Calculated properties

At the HSE level, an Ar interstitial defect in Zn2SnO4 (space group P4122) (remark: the guest may have taken a host atom's site) shows a nearest-neighbor Ar-Zn distance (charge state +2) of 2.57 Å.